DFT-PBEsol predicts that MgGeN2 (P21/c, monoclinic) (-2% biaxial strain in the (010) plane) has a lattice constant a of 5.428 Å, a lattice constant b of 6.663 Å, a lattice constant c of 5.431 Å, a density of 4.228 g/cm³, a mean distance to the nearest neighbour of 1.906 Å and a shortest distance from N to its first shell of neighbours of 1.863 Å. As measured, unstrained MgGeN2 (Pna21) has a density of 4.41 g/cm³ (X-ray density, X-ray powder diffraction).
DFT (LDA) predicts that Sb2Se3 (Pnma, orthorhombic) (+2% biaxial strain in the (100) plane) has a calculated smallest direct gap of 0.766 eV. In experiments on unstrained Sb2Se3 (Pnma), the smallest direct gap is 1.22 eV.
DFT-PBEsol gives CoGe2 (Cmce, orthorhombic) (+1% uniaxial strain along [010]) a calculated band gap of 0.0 eV. When unstrained CoGe2 (phase not stated) is measured, the band gap is 0 eV (metallic, no gap).
MACE-MPA-0 (machine-learned potential) predicts that LaTaO4 (I-4m2) has an energy of formation of -3.3 eV/atom.
DFT (LDA) predicts that GeSi2N4 (R3m, rhombohedral) (+1.2% uniaxial strain along [1-100]) has a calculated band gap of 2.3 eV.
DFT-PBEsol predicts that MgZnSeTe (R3m, rhombohedral) has a lattice constant a of 4.260 Å, a lattice constant c of 20.81 Å, a density of 4.513 g/cm³ and a mean distance to the nearest neighbour of 2.526 Å.
MS2 predicts that MgCdZnSe3 (P3m1, trigonal) has a mean electron mass of 0.14 m_e.
DFT-PBEsol gives Zn2SSe (P3m1, trigonal) a calculated smallest direct gap of 1.345 eV.
rVV10 gives MoCrSe6 (Pm) (at 3 GPa) a volume of 25 Å³/atom.
MACE-MPA-0 (machine-learned potential) predicts that IrCoCu2Al4 (Cmm2, orthorhombic) has a volume of 13 Å³/atom.
DFT-PBEsol gives ζ-Ta4C3 (R-3m, rhombohedral) a density of 14.84 g/cm³, a mean distance to the nearest neighbour of 2.183 Å, a lattice constant a of 3.111 Å, a lattice constant c of 30.44 Å and a mean distance from the Ta site to its first shell of neighbours of 2.199 Å. When Ta4C3 (R-3m) is measured, a = 3.116, c = 30 Å (laitakarite type).
DFT-PBEsol predicts that cubic perovskite PbSnO3 (Pm-3m) has a density of 9.232 g/cm³, a mean distance to the nearest neighbour of 2.202 Å, a lattice constant a of 4.067 Å and a mean distance from the Sn site to its 6 nearest neighbours of 2.033 Å. In experiments on PbSnO3 (phase not stated), the density is 8.1 g/cm³.